crystal & case & method & remark & result \\
\hline
amorphous In-Ga-Zn-O (In:Ga:Zn = 4:1:1) & pristine structure & LAK on r²SCAN geometries & such values missed their lab check; a learned potential made the glass & mean size of the quadrupole coupling C_Q of ⁶⁷Zn, highest of 7 quenched samples 31.0 MHz; 1σ variation of the mean ⁶⁷Zn C_Q magnitude across 7 quenched samples 4.2 MHz; mean size of the quadrupole coupling C_Q of ⁷¹Ga, mean over 7 quenched samples 15.9 MHz; gallium-71 mean absolute C_Q (min of 7 quenched samples) 13.6 MHz; average magnitude of the ⁷¹Ga quadrupole coupling constant C_Q, maximum of 7 quenched samples 18.0 MHz; 1σ variation of the mean ⁷¹Ga C_Q magnitude across 7 quenched samples 1.6 MHz \\
amorphous In-Ga-Zn-O (In:Ga:Zn = 1:2:1) & 18 Zn atoms, melt-quench model no. 8, without defects & HSE06 on r²SCAN geometries & such values missed their lab check; a learned potential made the glass & average absolute nuclear quadrupole coupling constant C_Q of ⁶⁷Zn across all sites 27.0 MHz; average magnitude of C_Q(⁶⁷Zn) for the 14 Zn atoms bonded to 4 O 26.6 MHz; average magnitude of C_Q(⁶⁷Zn) for the 3 Zn atoms bonded to 5 O 20.0 MHz \\
amorphous In-Ga-Zn-O (In:Ga:Zn = 1:3:6) & 42 Zn atoms, melt-quench model no. 7, without defects & r²SCAN & such values missed their lab check; a learned potential made the glass & average absolute nuclear quadrupole coupling constant C_Q of ⁶⁷Zn across all sites 21.1 MHz; average magnitude of C_Q(⁶⁷Zn) for the 38 Zn atoms bonded to 4 O 20.5 MHz; average magnitude of C_Q(⁶⁷Zn) for the 3 Zn atoms bonded to 5 O 15.9 MHz \\
amorphous In-Ga-Zn-O (In:Ga:Zn = 10:1:1) & 6 Zn atoms, melt-quench model no. 5, without defects & r²SCAN & such values missed their lab check; a learned potential made the glass & average absolute nuclear quadrupole coupling constant C_Q of ⁶⁷Zn across all sites 20.3 MHz; average magnitude of C_Q(⁶⁷Zn) for the 3 Zn atoms bonded to 4 O 20.8 MHz; average magnitude of C_Q(⁶⁷Zn) for the 3 Zn atoms bonded to 5 O 19.8 MHz \\